Computed values

- PtPd (Pmmn): HISS cell volume per atom 14.9 Å3/atom
- Cs2K2Cd2Te3Se (C2): r²SCAN density 4.290 g/cm3, average distance from each atom to its closest neighbor 3.205 Å, length of lattice vector a 7.099 Å, lattice constant b 15.84 Å, unit-cell edge length c 7.098 Å, conventional unit cell angle β 92.10 deg
- Ag3NbSeTe3 (R3m): r²SCAN cell volume per atom 32.2 Å3/atom
- AlCoRhNi (Pmmm): PBEsol+DMFT largest long-lived d-shell local moment in the paramagnetic state 1.038 Bohr magnetons, maximum equal-time d-shell moment 1.659 Bohr magnetons, quasiparticle mass enhancement factor m*/mb 2.295
- Mg3ZnTe4 (P-43m): GGA-PBEsol (remark: without LO-TO splitting) highest optical phonon frequency at Γ 272 cm⁻¹
- PtCu3 (Pmmm): DFT-LDA cell volume per atom 11.9 Å3/atom
- AlVPd2 (P4/mmm): HSE calculated band gap 0.00 eV
- TiZrSn2Bi2 (P4mm): r²SCAN cell volume per atom 24.1 Å3/atom
- RbCsZn2AsP (C2/m): r²SCAN cell volume per atom 28.4 Å3/atom
- TiSnPtS6 (P3m1): HSE06+D3(BJ) elastic constant C33 45.81 GPa, elastic constant C44 19.08 GPa, polycrystalline Poisson's ratio ν (Hill average) 0.229
- Bi2Ti4O11 (C2/m), +2% biaxial strain in the (001) plane: DD-r2SCANH calculated Eg^dir 4.263 eV
- Na2YSbTe4 (P2/m): r²SCAN minimum optical phonon frequency ω_min at the Γ point (imaginary modes negative) 42.69 cm⁻¹, average electronic part of the relative permittivity 9.464, n∞ (orientational average) 3.076
- wurtzite ZnS, +1.2% uniaxial strain along [11-20]: MS-PBEl energy relative to the unstrained structure 5.914 meV per atom, applied uniaxial stress (σ > 0 for tension) 0.843 GPa
- Zn2AlGa3O8 (R-3m): r²SCAN E_f -2.23 eV atom⁻¹
- Zn4HgTe5 (R3m): r2SCAN+D3(BJ)-ATM hole conductivity effective mass (directional harmonic mean) 0.237 m_0
- CoIn2Cu (P4/mmm): SevenNet-0 (machine-learned potential) (remark: not the ground state) Hill-averaged shear modulus GH 18.32 GPa, polycrystalline Young's modulus (Hill) 52.13 GPa, elastic constant C11 123.0 GPa, elastic constant C12 108.5 GPa, elastic constant C13 104.6 GPa, elastic constant C33 125.6 GPa
- Ag5Sn (C2): AM05 cell volume per atom 17.6 Å3/atom
- Ga4Al3P7 (R3m): HSE calculated Eg^dir 2.698 eV
- YAuGe (P63mc): DFT-LDA electronic density of states near the Fermi level (within about 0.2 eV) 0.244 states/eV per atom
- KNaSiF6 (P312): SevenNet-0 (machine-learned potential) E_f -3.08 eV atom⁻¹
- NaCdP (P63/mmc): GGA-PBEsol minimum optical phonon frequency ω_min at the Γ point (imaginary modes negative) -49.40 cm⁻¹
- Mg2ZnO3 (C2/c): MVS calculated band gap 3.78 eV
- NbCo2Zn (Fm-3m): GGA-PBEsol electronic density of states near the Fermi level (within about 0.2 eV) 0.660 states/eV per atom, average electron speed at the Fermi level 2.301 10⁵ m/s, spin polarization near the Fermi level 55.65 %, maximum site-projected spin moment 0.538 Bohr magnetons
- Sn3Si2 (Imm2), -0.5% uniaxial strain along [010]: rMS-RPBEl electronic density of states near the Fermi level (within about 0.2 eV) 0.035 states/eV per atom